| Crystal | Space group | System | Method | Length of lattice vector a [Å] | c-axis lattice parameter [Å] | Doped-site bond distance d_avg, averaged over the 6 nearest neighbours [Å] | ΔV/V (per-atom volumes) [%] |
|---|---|---|---|---|---|---|---|
| Nb4GeC2Sb | P-6m2 | Si substituting for Ge, 1 in 4 | r²SCAN | 3.316 | 12.69 | 2.685 | -0.350 |